First-principles data

r²SCAN+rVV10 run on C22H22Cl2S2 in P-1 finished: average partial charge on carbon by Bader partitioning = -0.02 e, average partial charge on hydrogen by Bader partitioning = 0.02 e, average partial charge on sulfur by Bader partitioning = 0.26 e, average partial charge on chlorine by Bader partitioning = -0.26 e
r²SCAN+rVV10 shifted to the HSE06 gap run on Tl3Nd2DySe6 in C2/m (remark: 4f levels left out) finished: calculated absorption onset relative to the band gap = 0.99 eV, direct absorption edge (α = 10 μm⁻¹) = 3.39 eV, absorption coefficient at 589 nm from direct transitions = 0.00 per μm, ideal solar cell efficiency for a 0.5 μm thick absorber with direct absorption only = 5.7 %
r²SCAN+rVV10 run on FePd2Te6 in C2/m finished: magnitude of the Fe spin magnetic moment with spin-orbit coupling = 2.68 Bohr magnetons
r²SCAN run on NdAu₂Ge₂ in I4/mmm, no. 139 finished: ħω_p (intraband, unscreened) = 5.24 eV, minimum unscreened ħω_p over polarizations = 5.04 eV, position of the lowest plasmon resonance = 14.57 eV, fraction of incident sunlight absorbed by an opaque specimen = 43 %, T_lum (film thickness 10 nm) = 26 %, hyperbolic bandwidth = 0.00 eV
r²SCAN run on Zr₃ZnS in Cmcm, no. 63 finished: R at λ = 450 nm = 47 %, R at λ = 550 nm = 49 %, R at λ = 633 nm = 52 %, R at λ = 650 nm = 52 %
r²SCAN run on ZrVPd₆ in P4/mmm, no. 123 finished: average partial charge on zirconium by Bader partitioning = 1.81 e, average partial charge on vanadium by Bader partitioning = 1.25 e, average partial charge on palladium by Bader partitioning = -0.51 e
r²SCAN+U run on NaNb₂WO₈ in P1̄, no. 2 finished: m_e* = 1.00 m₀
r²SCAN run on Rb₃TeF₇ in P4/mbm, no. 127 finished: hull distance = 57 meV/atom, E_coh per atom = 3.60 eV atom⁻¹, D_calc = 4.03 g/cc, ΔH_f (incl. SOC) = -2.619 eV atom⁻¹
r²SCAN+rVV10 run on Y₂PI₂ in P3̄m1, no. 164 finished: Y–P nearest-neighbor distance = 2.79 Å, Y–I nearest-neighbor distance = 3.12 Å
r²SCAN run on V₂FeRu₃ in P4/mmm, no. 123 finished: bulk modulus = 247 GPa
r²SCAN run on CrCmS₃ in Pnma, no. 62 finished: Cr–S nearest-neighbor distance = 2.37 Å, Cm–S nearest-neighbor distance = 2.90 Å
r²SCAN run on FeRh₂Ir in Cmmm, no. 65 finished: total magnetic moment per atom = 0.00 μB per atom